DFT results

GGA-PBEsol run on Ga2CS (I-42d) (remark: without LO-TO splitting) finished: highest Γ-point phonon frequency = 695 cm^-1
HSE run on AgMgSe2O6 (C2/m) finished: V/N = 15 Å³ per atom
MACE-MPA-0+D3(BJ) (machine-learned potential) run on magnesium cadmium zinc oxide (Mg2CdZnO4) (I-42m), +0.8% equibiaxial strain in (001) finished: strain energy per atom = 0.366 meV per atom, ⟨σ∥⟩ (tension positive) = 0.559 GPa
optB88-vdW run on 1T-HfSe2 (P-3m1) finished: V/N = 26 Å³ per atom